First-principles data

heavily carbon-doped InAlP2 (P-4m2) with 12.5% indium-site substitution (1.4×10²¹ cm⁻³), ordered alloy, neutral dopants (periodic supercell), pristine r2SCAN lattice, site symmetry C_s, spin-orbit coupling excluded | r2SCAN (remark: not checked against measurements; another form is close in energy, and other methods may prefer it) | theoretical mean energy of the minority-spin C p level in the gap (above the valence band edge) 1.39 eV | theoretical bottom of the minority-spin C p level in the gap (above the valence band edge) 1.17 eV | theoretical top of the minority-spin C p level in the gap (above the valence band edge) 1.50 eV | filling of the minority-spin C p level in the gap 0.0 % | share on C of the minority-spin C p level in the gap 32 %